RaIn2P2 [P63/mmc], neutral In interstitial, 30-atom cell | r2SCAN meta-GGA | maximum atomic displacement in the host lattice: 0.200 Å
Ta2Nb4CN5 [Pmm2], W substituting for Ta (next to 6 N), 1 in 8 | TM (remark: doubtful: it includes the strain energy of another functional's geometry) | energy of substitution: 1.38 eV
YGaF6 [Fm-3m, cubic], (001)-oriented surface, t_film = 12.2 Å | GGA-PBEsol | surface energy σ: 0.67 J/m2
Ti4NbGe3 [I4/mcm, tetragonal], (101)-oriented surface, t_film = 6.8 Å | HSE06 hybrid DFT | WF: 3.75 eV
ZrTiNbSb [I4/mmm, tetragonal] | HSE06 hybrid DFT | calculated VBM–CBM gap: 0.00 eV
Pd3NiSe8 [C2/m], sheet, 2 layers | r2SCAN+D3(BJ) | DOS near E_F (about ±0.2 eV): 0.410 states/eV per atom
TiGeTe4, neutral antisite Te on the Ti sublattice in a sheet, 36 atoms per supercell | HSE06 hybrid DFT (remark: doubtful) | IP: 4.88 eV
Zr2Ge [P-62m], (10-10) surface, 6.4 Å film | GGA-PBEsol | surface energy σ: 2.12 J/m2
WMn2 [P63/mmc, hexagonal], substitutional Co on the Mn site (site 1 of 2), dopant: Co, 4.17% | HSE06 hybrid DFT | DOS near E_F (about ±0.4 eV): 0.763 states/eV per atom
Bi4Ge3O12 [I-43d], Ag substituting for Ge, 1 in 6 | HSE06 hybrid DFT (remark: doubtful: it includes the strain energy of another functional's geometry) | energy of substitution: 9.13 eV
Ag6CdHg2Sn3S6Se6 [P1] | WC (remark: doubtful: it includes the strain energy of another functional's geometry) | formation enthalpy: -0.22 eV atom⁻¹
ZrNbV4 [F-43m], Ti substituting for Zr, 1 in 4 | mBEEF (remark: doubtful: the cell may not be fully relaxed) | energy of substitution: 0.01 eV
BaCa4TeSe4 [C2/m, monoclinic] | GGA-PBEsol | cell volume per atom: 28.3 Å3/atom
GeTiO4 [Pmmm, orthorhombic] | r2SCAN meta-GGA | direction-averaged hole mass m_h (harmonic mean): 1.662 m_0
disilicon carbide [I-4m2, tetragonal], neutral Si vacancy (next to 4 C), 54 atoms per supercell | GFN1-xTB (tight binding) | DOS near E_F (about ±0.4 eV): 0.184 states/eV per atom
Ru2Co2CuAl5 [P4/mmm, tetragonal] | PBEsol+DMFT | largest long-lived d-shell local moment in the paramagnetic state: 0.146 μ_B | largest instantaneous d-shell magnetic moment: 1.346 μ_B | effective mass enhancement: 1.205
Pb4SnSe5 [Immm, orthorhombic] | GGA-PBEsol | bulk elastic modulus: 54 GPa
Ga2B3P5 [Imm2], Si substituting for P (next to 1 B), 1 in 15 | DFT-LDA (remark: doubtful: it includes the strain energy of another functional's geometry) | energy of substitution: 1.27 eV
MgCeNi4 [F-43m, cubic] | PBEsol+SOC (remark: doubtful: the moment doesn't fit the electron count, so bands are partly filled on this k-mesh) | largest atomic spin magnetic moment: 0.051 μ_B | maximum absolute m_orb over all atomic sites: 0.016 μ_B
gold, substitutional vanadium, 1 in every 27 substituted | r2SCAN meta-GGA | lattice parameter a: 4.119 Å | average distance from the dopant site to its 12 nearest neighbors: 2.880 Å | relative change in volume per atom: -0.326 %
MoIr2 [I41/amd, tetragonal], (001)-oriented surface, t_film = 5.8 Å | GGA-PBEsol | DOS near E_F (about ±0.2 eV): 1.387 states/eV per atom
Ca2LaFeO6 [R-3, rhombohedral], neutral H in an interstitial position, 40 atoms per supercell | r2SCAN meta-GGA (remark: not the ground state) | total spin magnetic moment of the cell: 13 μ_B | largest atomic spin magnetic moment: 3.179 μ_B
Fe2Ir9Ni [P4/mmm, tetragonal], substitutional Pd on the Ni site, 1 in every 4 substituted | PET-OMat-S (machine-learned potential) | energy of substitution: 0.34 eV
Al4N2PAs [P3m1, trigonal] | SevenNet-l3i5 (machine-learned potential) | formation enthalpy: -0.62 eV atom⁻¹